Computed values

DFT-r2SCAN run on InTlNa₂Cl₄ (P2/m) finished: crystal density = 3.897 g/cc, mean NN distance = 2.923 angstrom, unit-cell edge length a = 7.157 angstrom, b-axis lattice constant = 4.132 angstrom, unit-cell edge length c = 7.684 angstrom, conventional unit-cell parameter β = 108.1 deg
DFT-r2SCAN run on ZnIn4N4S (R3m) finished: crystal density = 6.244 g/cc, mean NN distance = 2.139 angstrom, unit-cell edge length a = 3.576 angstrom, unit-cell edge length c = 44.14 angstrom, average distance from the N site to its 4 nearest neighbors = 2.159 angstrom
DFT-r2SCAN run on Zn2LaSi2 (P4/mmm) finished: crystal density = 5.772 g/cc, mean NN distance = 2.603 angstrom, unit-cell edge length a = 4.141 angstrom, unit-cell edge length c = 5.465 angstrom, average distance from the Zn site to its 8 nearest neighbors = 2.762 angstrom
DFT-PBEsol run on CoFeSi₂ (C2/m) finished: crystal density = 6.862 g/cc, mean NN distance = 2.377 angstrom, average distance from Fe to its 8 nearest neighbors = 2.377 angstrom
DFT-r2SCAN run on OsPdP (F-43m) finished: crystal density = 12.57 g/cc, mean NN distance = 2.413 angstrom, unit-cell edge length a = 5.573 angstrom, average distance from the P site to its 8 nearest neighbors = 2.413 angstrom
DFT-r2SCAN run on PVO4 (I41/amd) finished: crystal density = 4.121 g/cc, mean NN distance = 1.627 angstrom, unit-cell edge length a = 6.392 angstrom, unit-cell edge length c = 5.756 angstrom, average distance from the P site to its 8 nearest neighbors = 2.281 angstrom
DFT-HSE06 run on BiInK₂I₄Br₂ (P1) finished: crystal density = 3.915 g/cc, mean NN distance = 3.088 angstrom, unit-cell edge length a = 8.314 angstrom, b-axis lattice constant = 8.396 angstrom, unit-cell edge length c = 8.725 angstrom, average distance from Br to its 4 nearest neighbors = 3.261 angstrom
DFT-r2SCAN run on HfYNO₂ (I2₁2₁2₁) finished: crystal density = 7.962 g/cc, mean NN distance = 2.135 angstrom, unit-cell edge length a = 5.643 angstrom, b-axis lattice constant = 5.762 angstrom, unit-cell edge length c = 8.041 angstrom, average distance from Hf to its 6 nearest neighbors = 2.120 angstrom
DFT-r2SCAN run on cubic antiperovskite PbSr₃O, under biaxial strain of +1% in the (110) plane finished: crystal density = 5.757 g/cc, mean NN distance = 2.805 angstrom, distance from lead to the closest atom in its first coordination shell = 3.639 angstrom, maximum first-shell Pb–neighbour separation r_max = 3.691 angstrom, out-of-plane strain ε⊥ for the (110) orientation = -0.392 %
DFT-r2SCAN run on MgZn2HgTe4 (Pm) finished: crystal density = 5.707 g/cc, mean NN distance = 2.691 angstrom, unit-cell edge length a = 7.692 angstrom, b-axis lattice constant = 4.461 angstrom, unit-cell edge length c = 7.775 angstrom, conventional unit-cell parameter β = 109.2 deg
DFT-r2SCAN run on Zn₃BeS₃Se (R3m) finished: crystal density = 4.172 g/cc, mean NN distance = 2.231 angstrom, unit-cell edge length a = 7.526 angstrom, unit-cell edge length c = 9.258 angstrom, average distance from the Be site to its 4 nearest neighbors = 2.177 angstrom
DFT-r2SCAN run on PdK₂O₂ (Cmc2₁) finished: crystal density = 4.358 g/cc, mean NN distance = 2.284 angstrom, unit-cell edge length a = 3.134 angstrom, b-axis lattice constant = 11.04 angstrom, unit-cell edge length c = 9.542 angstrom, average distance from the O site to its 2 nearest neighbors = 2.060 angstrom [measured: PdK2O2 (Immm): density = 4.436 g/cm³ (X-ray density, X-ray diffraction)]
DFT-r2SCAN run on SrCa3N4H2 (P1) finished: crystal density = 2.845 g/cc, mean NN distance = 1.917 angstrom, unit-cell edge length a = 4.123 angstrom, b-axis lattice constant = 6.253 angstrom, unit-cell edge length c = 6.545 angstrom, average distance from Sr to its 7 nearest neighbors = 2.575 angstrom
DFT-r2SCAN run on AlSbO3 (R3m) (remark: doubtful: two programs disagree under PBEsol) finished: crystal density = 5.761 g/cc
DFT-r2SCAN run on Ru2CuAl3 (Cmmm) finished: crystal density = 7.315 g/cc, mean NN distance = 2.537 angstrom, unit-cell edge length a = 4.129 angstrom, b-axis lattice constant = 12.51 angstrom, unit-cell edge length c = 3.047 angstrom, average distance from the Cu site to its 14 nearest neighbors = 2.745 angstrom
DFT-r2SCAN run on Zn₃BeSTe₃ (R3m) finished: crystal density = 5.224 g/cc, mean NN distance = 2.379 angstrom, unit-cell edge length a = 8.249 angstrom, unit-cell edge length c = 10.03 angstrom, average distance from the Be site to its 4 nearest neighbors = 2.404 angstrom
DFT-HSE06 run on ordered Cs₂ZnSn₀.₅Si₀.₅ (Amm2) finished: crystal density = 4.004 g/cc, mean NN distance = 3.145 angstrom, unit-cell edge length a = 6.877 angstrom, b-axis lattice constant = 11.91 angstrom, unit-cell edge length c = 8.192 angstrom, average distance from Si to its 2 nearest neighbors = 2.364 angstrom
DFT-r2SCAN run on Al₃W (P4/mmm) finished: crystal density = 7.080 g/cc, mean NN distance = 2.744 angstrom, unit-cell edge length a = 2.744 angstrom, unit-cell edge length c = 8.251 angstrom, average distance from the W site to its 12 nearest neighbors = 2.787 angstrom
DFT-r2SCAN run on Al5N2Sb3 (Imm2) finished: crystal density = 4.463 g/cc
rVV10 run on SnSe2 (R-3m) finished: crystal density = 5.559 g/cc, mean NN distance = 2.780 angstrom, unit-cell edge length a = 3.925 angstrom, unit-cell edge length c = 18.58 angstrom, average distance from the Sn site to its 6 nearest neighbors = 2.780 angstrom [measured: SnSe2 (trigonal, P-3m1): density = 6.01 g/cm³]
DFT-r2SCAN run on CuV₃Ta₂ (R-3m) finished: crystal density = 11.00 g/cc, mean NN distance = 2.605 angstrom, unit-cell edge length a = 4.903 angstrom, unit-cell edge length c = 12.58 angstrom, average distance from the Cu site to its 6 nearest neighbors = 2.530 angstrom
DFT-r2SCAN run on WCaSrBaO₆ (Cm) finished: crystal density = 6.293 g/cc, mean NN distance = 2.096 angstrom, unit-cell edge length a = 10.12 angstrom, b-axis lattice constant = 5.870 angstrom, unit-cell edge length c = 5.920 angstrom, conventional unit-cell parameter β = 125.2 deg
DFT-r2SCAN run on Rh₂MgSrGe₂ (P-3m1) finished: crystal density = 6.587 g/cc, mean NN distance = 2.645 angstrom, unit-cell edge length a = 4.292 angstrom, unit-cell edge length c = 7.316 angstrom, average distance from the Sr site to its 14 nearest neighbors = 3.493 angstrom
DFT-r2SCAN run on GaCo₄Y (F-43m), uniaxially strained by -1% along [001] finished: crystal density = 7.771 g/cc, mean NN distance = 2.590 angstrom, distance from cobalt to the closest atom in its first coordination shell = 2.454 angstrom, maximum first-shell Co–neighbour separation r_max = 2.478 angstrom, mean lateral strain ε_lat = 0.658 %
DFT-PBEsol run on AgInAu₂Sr₂ (P1) finished: crystal density = 8.785 g/cc, mean NN distance = 2.924 angstrom, average distance from Ag to its 10 nearest neighbors = 3.212 angstrom, average distance from In to its 10 nearest neighbors = 3.203 angstrom
r²SCAN+rVV10 run on SnZrSe₄ (C2/m) finished: crystal density = 5.553 g/cc, mean NN distance = 2.693 angstrom, unit-cell edge length a = 13.94 angstrom, b-axis lattice constant = 3.796 angstrom, unit-cell edge length c = 6.690 angstrom, conventional unit-cell parameter β = 117.3 deg
DFT-r2SCAN run on Al₂Ta (P4/mmm) finished: crystal density = 6.158 g/cc, mean NN distance = 2.764 angstrom, unit-cell edge length a = 4.785 angstrom, unit-cell edge length c = 2.766 angstrom, average distance from the Al site to its 15 nearest neighbors = 3.465 angstrom
DFT-r2SCAN run on AlNiMnTi (F-43m) finished: crystal density = 6.297 g/cc, mean NN distance = 2.527 angstrom, unit-cell edge length a = 5.836 angstrom, average distance from the Mn site to its 8 nearest neighbors = 2.527 angstrom
DFT-r2SCAN run on Al4NP2As (Cm) finished: crystal density = 2.988 g/cc, mean NN distance = 2.152 angstrom, unit-cell edge length a = 12.27 angstrom, b-axis lattice constant = 3.711 angstrom, unit-cell edge length c = 6.428 angstrom, conventional unit-cell parameter β = 100.8 deg
DFT-r2SCAN run on Pd (Fm-3m), +1.6% biaxial strain in the (110) plane finished: crystal density = 11.66 g/cc, mean NN distance = 2.717 angstrom, distance from palladium to the closest atom in its first coordination shell = 2.717 angstrom, maximum first-shell Pd–neighbour separation r_max = 2.808 angstrom, out-of-plane strain ε⊥ for the (110) orientation = -1.697 % [measured: unstrained Pd (Fm-3m): density = 12.02 g/cm³ (at STP)]
DFT-r2SCAN run on PtNb (Pmma) finished: crystal density = 14.74 g/cc, mean NN distance = 2.789 angstrom, unit-cell edge length a = 4.624 angstrom, b-axis lattice constant = 2.789 angstrom, unit-cell edge length c = 5.032 angstrom, average distance from the Nb site to its 12 nearest neighbors = 2.845 angstrom
DFT-r2SCAN run on Cu₃W₄ (P6/mmm) finished: crystal density = 15.84 g/cc, mean NN distance = 2.491 angstrom, unit-cell edge length a = 4.778 angstrom, unit-cell edge length c = 4.910 angstrom, average first-shell bond length around the W site = 2.840 angstrom